Crystal & Case & Method & Remark & Result \\
\hline
freestanding HfO₂ membrane with (101) faces and 2 cation layers, derived from the tetragonal P42/nmc polymorph & 4 adsorbed H₂O per face per 45 Å² surface unit cell, indices based on a 3.6 × 3.6 × 5.2 Å unit cell & r2SCAN+rVV10 & not checked against measurements; it may have no barrier to the lower form; only metastable & ΔE vs. bulk m-phase (P21/c) and free H₂O at 0 K -95.4 meV per cation; E_rel with respect to the lowest minimum located for this film 34 meV per cation \\
freestanding Hf₀.₅Zr₀.₅O₂ membrane with (110) faces and 6 cation layers, derived from the tetragonal P42/nmc polymorph & indices defined for lattice constants 3.6, 3.6, 5.2 Å, hafnium and zirconium occupying alternate planes, double-sided adsorption with 4 H₂O per side in a 26 Å² cell & r2SCAN+rVV10 & not checked against measurements & ΔE vs. bulk m-phase (P21/c) and free H₂O at 0 K -225.4 meV per cation; parent bulk phase energy with the monoclinic (P21/c) bulk set to zero 94.9 meV per cation \\